compound, space group, method, remark, E − E(Imm2 ordering) [meV per atom]
W2SSe3, No. 8, DFT (LDA), doubtful: it includes the strain energy of another functional's geometry, -0.643